Compound; Symmetry; Case; Functional; Remark; Result
cubic C; Fd-3m; Be–Ge complex (BeC–GeC), charge -1, spin 1/2, about C3v symmetry, nucleus: C with 4 C at 1.54 to 1.56 Å, 4.22 Å from the atom with the most spin, mean of 3 alike; r2SCAN on HSE06 geometries; in a test radical the isotropic part was over 25% off the all-electron value; "isotropic ¹³C hyperfine coupling constant 8.02 MHz; dipolar ¹³C hyperfine coupling constant T (A∥ = a_iso + 2T) 0.60 MHz"
4H-SiC; -; Mg–Mg complex (MgSi–MgSi), 4H polytype, charge -1, spin 3/2, on the hexagonal site of Si and the quasi-cubic site of Si, about C1 symmetry, nucleus: C with 3 Si at 1.85 to 1.86 Å and 1 Mg at 2.15 Å, 3.49 Å from the atom with the most spin; PBEsol on HSE06 geometries; -; "isotropic ¹³C hyperfine coupling constant 7.34 MHz; dipolar ¹³C hyperfine coupling constant T (A∥ = a_iso + 2T) 9.82 MHz; spin-up minus spin-down electron count in the atom's Voronoi cell 0.317 electrons"